A sheet of Mg2MnI6 (P-31m) (2 layers) was studied in HSE06, where its electron affinity χ equals 2.85 eV.
P substituting for S (site 2 of 2) in ZnIn2S2Se2 (P1) (1 in 10) was studied in r2SCAN+D3(BJ)-ATM (remark: doubtful: it includes the strain energy of another functional's geometry), where its substitution energy E_sub equals 2.20 eV.